Calculations on a Ge substitutional on Si next to H in an interstitial position (Ge_Si–H_i) in beta-silicon nitride (#176) (charge 0, spin 1/2, about Cs symmetry, nucleus: N with 2 Si at 1.72 Å and 1 Ge at 1.85 Å, 1.85 Å from the atom with the most spin) with r2SCAN on HSE06 geometries (remark: this charge is never the stable one; in a test radical the isotropic part was over 25% off the all-electron value) yield an isotropic ¹⁴N hyperfine coupling a of 14.7 MHz and an axial ¹⁴N hyperfine coupling b (A∥ = a + 2b) of 8.34 MHz.

Calculations on a missing Ga atom next to a missing N atom (v_Ga–v_N) in alpha-gallium(III) nitride (charge -1, spin 1/2, about C1 symmetry, nucleus: N with 3 Ga at 1.92 to 1.93 Å, with the most spin) with PBEsol on HSE06 geometries yield an isotropic ¹⁴N hyperfine coupling a of 23.1 MHz, an axial ¹⁴N hyperfine coupling b (A∥ = a + 2b) of 27.6 MHz, a quadrupole coupling eQVzz/h of ¹⁴N of 2.19 MHz and a net spin on the atom (in its Voronoi cell) of 0.608 electrons.